Calculated properties

Formula	Case	Method	Remark	NQCC C_Q for ¹⁷O [MHz]
amorphous InGaZnO4	O atom (bonded to 1 In and 2 Ga; 3.35 Å from the defect) at interstitial H (charge +1; as a hydroxyl; nearest metals Ga at 2.4 Å, Ga at 2.5 Å, In at 2.5 Å, In at 2.6 Å and Zn at 3.3 Å)	HSE06 on r2SCAN geometries	such values missed their lab check; a learned potential made the glass	5.33